Q: What does DFT-HSE06 give for a V<sub>N</sub> center in Ca<sub>5</sub>Si<sub>2</sub>N<sub>6</sub> (C2/m, no. 12) (site 4i at 0.36 0 0.07) (remark: further charges may be stable)?
A: The (2+/3+) level relative to the valence band maximum is 0.56 eV, the (2+/3+) level's depth below the conduction band minimum is 3.16 eV, the (+/2+) level relative to the valence band maximum is 0.83 eV, the (+/2+) level's depth below the conduction band minimum is 2.89 eV, the (−/+) level relative to the valence band maximum is 2.51 eV and the (−/+) level's depth below the conduction band minimum is 1.21 eV.

Task: estimate the DFT-HSE06 result for La on Al's site in La3BeAlS7 (P63).
Answer: (2−/0) level relative to the valence band maximum 2.67 eV and (2−/0) level's depth below the conduction band minimum 0.33 eV